| Compound | Space group | System | Method | Remark | Result |
|---|---|---|---|---|---|
| BaCo2Ga9 | #191 | H_i^{0} defect, 24 atoms/cell | DFT-r2SCAN | - | mean density of states in a window of roughly ±0.4 eV centred on E_F 0.178 states/eV per atom |
| LaRhSi | #198 | - | DFT-HSE06 | - | mean density of states in a window of roughly ±0.4 eV centred on E_F 0.311 states/eV per atom |
| MgPtZr2 | #99 | - | AM05 | - | mean density of states in a window of roughly ±0.4 eV centred on E_F 0.586 states/eV per atom |
| B2 NiAl | Pm-3m | - | DFT-HSE06 | - | mean density of states in a window of roughly ±0.4 eV centred on E_F 0.283 states/eV per atom |
| N6Ti4VZr | #1 | - | vdW-DF-cx | - | mean density of states in a window of roughly ±0.4 eV centred on E_F 0.445 states/eV per atom |
| NiSe2Sr | #63 | - | DFT-PBEsol | - | mean density of states in a window of roughly ±0.4 eV centred on E_F 0.477 states/eV per atom |
| AlGe2InSr | #156 | Tl_Al defect, 1 of 9 replaced | HISS | - | mean density of states in a window of roughly ±0.4 eV centred on E_F 0.072 states/eV per atom |
| F6HgLiRb2 | #225 | - | DFT (LDA) | - | mean density of states in a window of roughly ±0.4 eV centred on E_F 0.457 states/eV per atom; Hill shear modulus 28.07 GPa; VRH Young's modulus 73.16 GPa; c11 100.5 GPa; c12 42.76 GPa; c44 27.55 GPa |
| InNiBi | F-43m | - | DFT-r2SCAN | - | mean density of states in a window of roughly ±0.4 eV centred on E_F 0.427 states/eV per atom |
| NbTiZn2 | #123 | C_i^{0} defect, 32 atoms/cell | DFT-r2SCAN | - | mean density of states in a window of roughly ±0.4 eV centred on E_F 0.599 states/eV per atom |
| NbPdSi | #62 | - | DFT-PBEsol | - | mean density of states in a window of roughly ±0.4 eV centred on E_F 0.571 states/eV per atom |
| TaMo3S6Se2 | P-6m2 | - | rVV10 | - | mean density of states in a window of roughly ±0.4 eV centred on E_F 0.214 states/eV per atom |
| Mo3ReS4Se4 | #44 | - | HSE12 | doubtful: the average over energy may be far from the value at the Fermi level itself, and can even change the other way | mean density of states in a window of roughly ±0.4 eV centred on E_F 0.166 states/eV per atom |
| Ba2TaRuO6 | Cmmm | Cl substituting for O (next to 2 Ru), 1 in 18 | DFT-r2SCAN | - | mean density of states in a window of roughly ±0.4 eV centred on E_F 0.115 states/eV per atom; spin polarization ratio near the Fermi energy -37.73 %; net μ_spin per cell 2 Bohr magnetons; largest local magnetic moment (spin contribution) 0.776 Bohr magnetons |
| B6Co21Ge2 | #225 | - | DFT-PBEsol | - | mean density of states in a window of roughly ±0.4 eV centred on E_F 1.128 states/eV per atom; spin polarization ratio near the Fermi energy -35.22 %; largest local magnetic moment (spin contribution) 1.578 Bohr magnetons |
| Pt5PbSi | P4/mmm | - | r2SCAN+rVV10+SOC | - | mean density of states in a window of roughly ±0.4 eV centred on E_F 0.219 states/eV per atom |
| Sr19LaPd8In4 | Cm | - | DFT-r2SCAN | - | mean density of states in a window of roughly ±0.4 eV centred on E_F 0.543 states/eV per atom |
| orthorhombic Al6Mn | - | Sb_Al defect (site 1 of 3), 1 of 24 replaced | r2SCAN+rVV10 | - | mean density of states in a window of roughly ±0.4 eV centred on E_F 0.282 states/eV per atom |
| ikunolite (Bi4S3) | - | Se_S defect (6-fold site), 1 of 12 replaced | OFR2 | - | mean density of states in a window of roughly ±0.4 eV centred on E_F 0.187 states/eV per atom |
| ordered BaGa0.5Al0.5 | #160 | Ga_Al^{0} defect, 28 atoms/cell | DFT-r2SCAN | - | mean density of states in a window of roughly ±0.4 eV centred on E_F 0.750 states/eV per atom |
| CaZn | Cmcm | neutral Zn vacancy, 24-atom cell | r2SCAN+D4 | - | mean density of states in a window of roughly ±0.4 eV centred on E_F 0.732 states/eV per atom |
| AuPt3 | #12 | Cd_Au defect, 1 of 9 replaced | DFT-HSE06 | - | mean density of states in a window of roughly ±0.4 eV centred on E_F 0.786 states/eV per atom |
| chromium gallium carbide MAX phase | - | Y_Cr defect, 1 of 16 replaced | DFT-PBEsol | doubtful | mean density of states in a window of roughly ±0.4 eV centred on E_F 0.822 states/eV per atom; spin polarization ratio near the Fermi energy 10.39 %; net μ_spin per cell 4.914 Bohr magnetons; largest local magnetic moment (spin contribution) 0.753 Bohr magnetons |
| Bi8Rh3Y4 | #115 | - | DFT-HSE06 | - | mean density of states in a window of roughly ±0.4 eV centred on E_F 0.503 states/eV per atom |
| PdAl | P213 | V substituting for Pd, 12.5% V | DFT-r2SCAN | - | mean density of states in a window of roughly ±0.4 eV centred on E_F 0.296 states/eV per atom; spin polarization ratio near the Fermi energy 17.01 %; net μ_spin per cell 3.591 Bohr magnetons; largest local magnetic moment (spin contribution) 2.587 Bohr magnetons |
| Zr2Pt3PdSi4 | P-4m2 | neutral Pd vacancy, 40-atom cell | DFT-r2SCAN | doubtful: the average over energy may be far from the value at the Fermi level itself, and can even change the other way | mean density of states in a window of roughly ±0.4 eV centred on E_F 0.334 states/eV per atom |
| Pt3Se8Sn | #164 | - | optB88-vdW | - | mean density of states in a window of roughly ±0.4 eV centred on E_F 0.169 states/eV per atom |
| Mo5N8V3 | #10 | Vac_N^{0} defect (site 2 of 4), 32 atoms/cell | r2SCAN+SOC | - | mean density of states in a window of roughly ±0.4 eV centred on E_F 0.384 states/eV per atom |
| ordered BaAg2Sn0.5Ge1.5 | #115 | V_Ag^{0} defect (site 3 of 3), 40 atoms/cell | HSE12s | - | mean density of states in a window of roughly ±0.4 eV centred on E_F 0.435 states/eV per atom |
| ordered Hf0.5Zr0.5Se1.25Te0.75 | #156 | - | HSE06+D3(BJ) | - | mean density of states in a window of roughly ±0.4 eV centred on E_F 0.117 states/eV per atom |
| BiNb5 | #12 | - | r2SCAN+SOC | - | mean density of states in a window of roughly ±0.4 eV centred on E_F 0.761 states/eV per atom |
| Ge2Nb5Sb | #140 | - | r2SCAN+SOC | - | mean density of states in a window of roughly ±0.4 eV centred on E_F 0.534 states/eV per atom |